Formula & System & Method & Remark & Shift of the top interface's electron barrier from the unmodified interface's [eV] \\
\hline
short-circuited metal-insulator-metal stack (metal: Mo(110), insulator: wurtzite Al0.67Sc0.33N(0001)) & 8 cation planes thick, ordered alloy with zigzag chains of the rarer cation, bcc Mo strained to fit the film, abrupt single-domain model, with Ru in place of the metal of the electrode's first plane at its top interface, polarized toward the top interface & PBEsol on r²SCAN+rVV10 geometries & not checked against measurements; an electrode reconstructed & -0.09 \\